DFT results

At the HSE06 ΔSCF on r²SCAN+rVV10 geometries level, a surface Al atom (bonded to 4 O, and to O of the adsorbate; 2.4 Å below the adsorbate-free surface's top heavy atom) beside reacted atomic O (turned into HO2 (with OH from the slab, on Al)) on non-crystalline Al2O3 carrying 7.2 OH per nm² of surface (coverage 0.90 × 10¹⁴ cm⁻²) (remark: one small patch, and a learned potential made the glass; the surface is metastable, as it has a lower form; other products may be lower) shows a core-level Al 2p3/2 binding-energy shift (relative to the substrate's own line) of 0.69 eV.